monoclinic As2Se2S [C2/m] by r2SCAN+rVV10 => heat of formation -0.12 eV per atom
β-antimony tetroxide, (11-1) facet, terminated by O (out of SbO), with Sb (out of SbO) and O beneath by r2SCAN => O surface-atom displacement along the outward normal, referenced to the slab center -0.02 Å
monoclinic IGZO [P2/m], Mg-N pair (MgZn–NO), an ordered alloy by r2SCAN => binding energy ((Mg_Zn-N_O)⁰ from Mg_Zn⁰ + N_O⁰, isolated defects minus complex) -0.19 eV, binding energy ((Mg_Zn-N_O)⁻¹ from Mg_Zn⁰ + N_O⁻¹, isolated defects minus complex) -0.09 eV
orthorhombic scandium tantalate [Pnc2], Ta self-interstitial (Ta_i) by DD-RSH-CAM => charge-state transition level (+5/+4) referenced to the VBM 4.06 eV, charge-state transition level (+5/+4) under the CBM 2.29 eV, charge-state transition level (+4/+3) referenced to the VBM 4.21 eV, charge-state transition level (+4/+3) under the CBM 2.15 eV, charge-state transition level (+3/+2) referenced to the VBM 4.70 eV, charge-state transition level (+3/+2) under the CBM 1.65 eV
β-gallium oxide, Al-Ga pair (Al_Ga–Ga_i) by HSE06 => total magnetic moment in charge state +3 0 μ_B, total magnetic moment in charge state +1 0 μ_B
orthorhombic strontium digermanide, (001) facet, Sr-terminated, with 2 Ge beneath by r2SCAN => surface energy γ 0.50 J/m²
Sn2Sb2Te5 [P-3m1] by HSE06 => calculated electronic band gap of a single layer 0.71 eV
Mg2InSbN4 [Pmn21], Al on Mg's site by HSE06 => charge-state transition level (+1/0) referenced to the VBM 2.21 eV, charge-state transition level (+1/0) under the CBM 0.03 eV